First-principles data

According to DD-RSH-CAM, Gd replacing B in c-BP has a distance between Gd and its nearest neighbor P in the +1 charge state of 2.46 Å, an off-center displacement of Gd (charge state +1) of 0.84 Å, a distance between Gd and its nearest neighbor P in the 0 charge state of 2.50 Å and an off-center displacement of Gd (charge state 0) of 0.83 Å.